DFT results

| compound | space group | case | method | result |
|---|---|---|---|---|
| Ir3Rh2Cu2 | Imm2, orthorhombic | - | PET-OMAD-S (machine-learned potential) | Debye temperature ΘD from the average sound velocity 398.4 K |
| In3GaAl4P8 | P3m1 | B substituting for Al (site 2 of 4), 1 in 12 | PBEsol | energy of substitution 2.0 eV |
| InGaSbBi | I2_12_12_1, orthorhombic | - | r²SCAN | mass density 6.374 g/cc; average nearest-neighbor distance 2.746 Å; unit-cell edge length a 6.439 Å; lattice parameter b 6.440 Å; c-axis lattice parameter 12.95 Å; average distance from In to its 4 nearest neighbors 2.858 Å |
| CoPd2(001) | I4/mmm, tetragonal | 11.1 Å thick layer | r²SCAN | theoretical energy band gap 0.0 eV |
| SrMg6Au4 | P-6m2, hexagonal | Mg_Au[0] center (9-fold site), 33-atom simulation cell, with respect to the elemental phases | r²SCAN | formation energy 2.7 eV |
| KCNSe | P21/c | Na substituting for K, 1 in 8 | r²SCAN | energy of substitution 0.4 eV |
| YBiO4(001) | P2/c, monoclinic | 5.4 Å thick layer | r²SCAN+D3(BJ) | surface energy 1.3 J m-2 |
| CdZn4SeTe4(11-20) | R3m, rhombohedral | 4.3 Å thick layer | LDA | theoretical Eg (direct) 2.507 eV |
| Sr2Pt4Si3 | C2, monoclinic | He_i[0] center, periodic cell with 36 atoms | HLE17 | electronic density of states near the Fermi level (within about 0.4 eV) 0.529 states/eV per atom |
| MgNbOsGa(110) | F-43m, cubic | 15.5 Å thick layer | PBEsol | E_vac − EF 4.2 eV |
| Ti8CoIr7Rh8 | P2 | - | MACE-MPA-0 (machine-learned potential) | E_f -0.7 eV atom⁻¹ |
| TaMo2Si6(001) | C2/m, monoclinic | 9.0 Å thick layer | BEEF-vdW | E_vac − EF 4.4 eV |